formula	system	functional	remark	result
α-cristobalite SiO2(101) surface with 4.9 single silanol groups per nm²	Si atom (in C2H8NSi; bonded to 2 H and N, and to O of the surface) of the adsorbed product of the step O-SiH2(NEt2)* → O-SiH2(NHEt)* + CH2=CH2 (earlier: SiH2(NEt2)2 binds at O-H and loses NEt2 as HNEt2), adsorbed at an areal density of 0.61/nm²	HSE06 ΔSCF on r2SCAN+rVV10 geometries	not checked against measurements; the product may have lower forms	core-level Si 2p3/2 binding-energy shift (relative to Si bonded to 2 H and 2 N in gaseous SiH2(NEt2)2) 1.36 eV
Ru(0001), with a quarter layer of O in hcp hollows (2×2)	Si atom (in C2H6ClSi; bonded to 2 C and Cl, and to O of the surface) of reacted SiMe2Cl2 (split into C2H6ClSi (on O and Ru) and Cl (on Ru)), coverage 0.99 per nm²	RPBE ΔSCF on r2SCAN+rVV10 geometries	not checked against measurements; other products may be lower	core-level Si 2p3/2 binding-energy shift (relative to Si bonded to 2 C and 2 Cl in gaseous SiMe2Cl2, after adding the adsorbate-free surface's work function) -1.59 eV